DFT results

hybrid DFT (HSE06) predicts that a (010)-oriented InAl₃As₃Sb surface (space group Cm) (film thickness 8.3 Å) has an EA of 3.92 eV.

DFT (PBEsol) predicts that RuPSe (space group P2₁/c) has an average volume per atom of 16.0 Å³ per atom.

WC predicts that RbKMg₂Bi₂ (space group P4mm) has an average volume per atom of 34.5 Å³ per atom.

hybrid DFT (HSE06) gives a (100)-oriented V₅Pd₇ surface (space group C2/m) (film thickness 8.1 Å) (remark: doubtful: it includes the strain energy of another functional's geometry) a surface energy of 2.12 J/m^2.

PBEsol+U predicts that YNi₃Si₂ (space group P6/mmm) has an average volume per atom of 13.6 Å³ per atom.

rMS-RPBEl gives rock-salt ScSe (space group Fm-3m) an average DOS within approximately ±0.4 eV of the Fermi level of 0.619 states/eV per atom.

DFT (PBEsol) predicts that a (001)-oriented MgTiZn surface (space group P4/nmm) (film thickness 10.3 Å) has an average DOS within approximately ±0.2 eV of the Fermi level of 0.588 states/eV per atom.

vdW-DF2 gives a (112̄0)-oriented Pb₂SnSTe₂ surface (space group P3̄m1) (film thickness 8.8 Å) an ionization energy of 4.53 eV.

HSE06+SOC gives a neutral vacancy on the K sublattice (6-fold site) in K₂SnSe₃ (space group P1̄) (simulation box of 36 atoms) a calculated width of the largest electronic gap close to EF of 1.327 eV, a calculated E_LUMO − E_HOMO of 1.327 eV, a net spin magnetisation per cell of 0.989 Bohr magnetons, a max. atomic spin moment ms of 0.276 Bohr magnetons and a max. abs. orbital moment on a single atom of 0.002 Bohr magnetons.

hybrid DFT (HSE06) predicts that a (010) surface slab of IrGa₂O₆ (thickness t ≈ 10 Å (ordered-cell indices)) has a workfunction of 7.49 eV.

r2SCAN+D3(BJ) gives Ta₂NbMoSe₈ (space group Imm2) an average DOS within approximately ±0.4 eV of the Fermi level of 0.569 states/eV per atom.

DFT (r2SCAN) gives the (110) surface of Co3CuAl2 (space group P4mm) (5.9 Å film) a total magnetic moment per atom of 0.78 Bohr magnetons per atom.

HSE03 predicts that Si substituting for As in Cs2Al2As2O9 (space group P-1) (1 in 4) has a calculated width of the largest electronic gap close to EF of 3.328 eV, a calculated E_LUMO − E_HOMO of 2.342 eV, a net spin magnetisation per cell of 1 Bohr magnetons and a max. atomic spin moment ms of 0.709 Bohr magnetons.

PET-OMat-S (machine-learned potential) predicts that Zr₄RuAlC₂ (space group P6̄m2) has a wavenumber of the lowest-lying optical phonon at the Brillouin zone centre (negative if imaginary) of 52.73 cm⁻¹.

mTASK gives a (100) film of BaAg2GaGe (about 9 Å thick (on the ordered crystal's own axes), with Au for the outermost Ag) a workfunction of 2.97 eV.

PBEsol+D3(BJ) gives a (112̄0)-oriented MgBeSe₂ surface (space group P3m1) (film thickness 7.8 Å) (remark: doubtful: it includes the strain energy of another functional's geometry) a surface energy of 0.68 J/m^2.

DFT (r2SCAN) predicts that a neutral Te vacancy (site 1 of 6) in MgHg2Te3 (space group P3m1) (48-atom cell) has a maximum displacement of a host atom from its unrelaxed position of 3.539 Å.

DFT (r2SCAN) gives a (010)-oriented Ba₂CoB₂O₆ surface (space group C2/m) (film thickness 7.9 Å) (remark: not the ground state) a max. atomic spin moment ms of 2.632 Bohr magnetons.

DFT (PBEsol) predicts that substitutional C on the O site (site 2 of 3) in monoclinic In₂Ge₂O₇ (C doping level: 7.14%) has a net spin magnetisation per cell of 2 Bohr magnetons and a max. atomic spin moment ms of 0.954 Bohr magnetons.

DFT (PBEsol) predicts that a neutral Ti-on-Sc antisite in Sc3Ti5N8 (space group R-3m) (32-atom cell) has an average DOS within approximately ±0.4 eV of the Fermi level of 0.364 states/eV per atom.

BLYP predicts that SrPdP (space group P6̄m2) (remark: doubtful: it includes the strain energy of another functional's geometry) has an enthalpy of formation of -1.08 eV atom⁻¹.

SG4 predicts that a (110)-oriented ordered Hf₀.₂Zr₀.₈C surface (space group I4/mmm) (film thickness 4.7 Å) has an average DOS within approximately ±0.2 eV of the Fermi level of 0.124 states/eV per atom.

HLE16 predicts that ordered Hg₀.₅Zn₀.₅Se (space group Pna2₁) has a conduction-band effective mass of 0.12 m0.

r2SCAN+rVV10 gives CdPbS₂ (space group P4/mmm) an average DOS within approximately ±0.4 eV of the Fermi level of 0.113 states/eV per atom and an alloy formation enthalpy from the Fm3̄m parent compounds PbS and CdS of 80.73 meV atom⁻¹.

HSE06+D3 gives a nanosheet of MoSTe (space group Pmmn) (1 layer thick) an EA of 3.76 eV.

optB88-vdW predicts that the (11-20) surface of SrGa5 (space group P6/mmm) (4.6 Å film) has a workfunction of 4.02 eV.

hybrid DFT (HSE06) predicts that substitutional S on the Se site in a sheet of Sn₂Te₂Se (1 out of 7) has a calculated E_LUMO − E_HOMO of 0.000 eV.

DFT (r2SCAN) predicts that a (110)-oriented Y₂RhPd surface (space group Fm3̄m) (film thickness 7.3 Å) has a workfunction of 3.50 eV.

MACE-MPA-0+D3(BJ) (machine-learned potential) gives a (112̄0)-oriented TiSiC₂ surface (space group P3m1) (film thickness 6.5 Å) a surface energy of 2.41 J/m^2.

HSE06@PBE predicts that a (100)-oriented BZrN₂Cl surface (space group I4̄m2) (film thickness 3.9 Å) has a calculated smallest direct gap of 4.229 eV.

DFT (r2SCAN) predicts that CaCuP2 (space group Cmcm) has an average volume per atom of 17.3 Å³ per atom.

mBEEF gives RbKScSbTe4 (space group P2/m) (remark: doubtful) a hole effective mass mh* harmonically averaged over directions of 0.346 m0.